Compound, System, Functional, Remark, Favoured charge state with the Fermi energy at the 4H-SiC VBM [e], q at E_F = E_CBM (4H-SiC) [e]
Si vacancy with added H near the interface of nitrided SiO2 on 4H-SiC(11-20), "interface 1, 2.2 Å inside the 4H-SiC", r²SCAN, one site in one model; shallow levels aren't counted; the passivant doesn't stay bonded at the defect; the defect moves or rebonds away from this site; includes a wider rearrangement of the stack; its rebonding leaves an atom further out short of a bond; its depth differs with its charge; a broken-symmetry spin state, 3, -3